Crystal  Space group  System  Functional  Remark  Result
W$_2$Zn$_2$SrBa$_3$O$_{12}$  R3m  -  HSE06  -  calculated band gap including spin-orbit coupling 4.53 eV; ρ 7.50 g/cm^3; decomposition energy ΔE$_d$ (compound minus competing phases) 11 meV/atom
tin monophosphide  I4mm  -  Meep, on r²SCAN  -  wire-grid polarizer extinction ratio at 193 nm 14.4 dB; optical transmission through the wire-grid polarizer (WGP) at 193 nm 31 %
MnRbTe$_2$  I-4m2  -  r2SCAN  -  incompressibility 23 GPa
InZnAsSe  R3m  -  r²SCAN with the gap of HSE06, with independent particles  -  largest principal refractive index in the long-wavelength limit 2.93; Wemple–DiDomenico oscillator energy 3.4 eV
β-CuPd  -  -  r2SCAN  -  magnetization M 0.00 μB/atom
Hf$_5$Si$_4$  P4$_1$2$_1$2  (111) slab  r2SCAN  -  E$_{surf}$ 2.17 J/m^2
monoclinic FePO4  P21/c  -  r²SCAN+U, with HSE06's ε∞  -  wavenumber of the highest vibrational mode at the Brillouin zone center with TO–LO splitting 1241 cm^-1; Pekar factor 1/ε$_∞$ − 1/ε_0 0.196
GaZnAsS  R3m  -  r²SCAN's bands fitted to HSE06's (with spin-orbit coupling)  -  electronic band gap used (HSE06 hybrid functional, spin-orbit effects included) 1.87 eV
TiSnO4  Cmmm  -  r²SCAN+rVV10  -  magnetization M 0.00 μB/atom
Cr$_{11}$Mo$_5$  Pm  -  LDA  -  rigidity modulus 122 GPa; Young's modulus of elasticity 322 GPa
Cr$_4$InCuTe$_8$  F-43m  -  r2SCAN  -  average volume per atom 27.2 Å^3/atom
Ba3LaO4  R-3m  -  r²SCAN+rVV10  -  incompressibility 91 GPa
Ga$_2$Zr$_4$S  C2/m  -  r²SCAN, from the optical spectrum  -  conduction-electron plasma energy 3.43 eV
AlTl$_2$F$_5$  P4/mmm  -  r2SCAN  -  magnetization M 0.00 μB/atom
AsTeSe$_4$  C2/m  (110) slab  r²SCAN+rVV10  -  E$_{surf}$ 0.25 J/m^2
Ag$_2$Si  Fm-3m  -  G0W0@r²SCAN  -  hot-electron lifetime at 2 eV (G0W0) 5.5 fs; inelastic mean free path (IMFP) of 2 eV electrons from G₀W₀ 4.6 nm; inelastic mean free path (IMFP) of 5 eV electrons from G₀W₀ 2.6 nm; G0W0 hole lifetime at 2 eV 6.4 fs; hole IMFP at 2 eV (G0W0) 5.2 nm
Ir$_7$B$_3$  P6$_3$mc  -  r2SCAN  -  calculated energy gap 0.00 eV
Al$_3$LuC$_3$  P6$_3$/mmc  -  AMSET without the carriers' screening of phonons (r²SCAN's bands fitted to HSE06's, with spin-orbit coupling)  -  AMSET hole drift mobility at T = 900 K 17 cm2/V·s; AMSET power factor S²σ at optimal hole doping at 900 K 6.1 μW/(cm K²); AMSET-predicted Seebeck coefficient α at n$_h$ = 10¹⁹ cm⁻³ and T = 900 K 329 uV/K; ZT_max (p-type, T = 900 K, κ$_{ph}$ assumed) 0.42; AMSET hole mobility along the second-best axis at 900 K 7 cm2/V·s; polar optical phonon scattering rate of holes in the pure crystal at 900 K 239.6 per ps
Dy2VO5  P21/c  -  r²SCAN+U  -  formation energy -3.46 eV/atom
Bi$_4$AgBa$_2$Li$_3$  P-4m2  -  r²SCAN+rVV10  -  average volume per atom 27.8 Å^3/atom
ZnBa$_2$Si$_2$O$_7$  C2/c  -  r²SCAN+U  -  magnetization M 0.00 μB/atom
La$_2$SbS$_5$  Pbam  (041) slab  r2SCAN  -  E$_{vac}$ − E$_F$ 4.20 eV
Ac2Ga2Te  R-3m  -  Boltzmann equation in r²SCAN+D4  without scattering by electrons; metallic, and in good metals electrons carry most of the heat; the lattice part leaves out scattering by electrons, so may be too high  average lattice thermal conductivity at 300 K from the Boltzmann transport equation with r2SCAN 5.98 W/m-K; lattice contribution to the thermal conductivity along the least conducting axis at 300 K, calculated by solving the BTE with the r²SCAN functional 5.87 W/m-K; κ$_L$ anisotropy (max/min) at 300 K from the r²SCAN phonon BTE 1.03
Bi$_8$Te$_3$  R-3m  -  r²SCAN+D4  without scattering by electrons; metallic, and in good metals electrons carry most of the heat; the lattice part leaves out scattering by electrons, so may be too high  direction-averaged phonon thermal conductivity of the isotopically pure crystal at 300 K from the Boltzmann transport equation with r2SCAN 1.49 W/m-K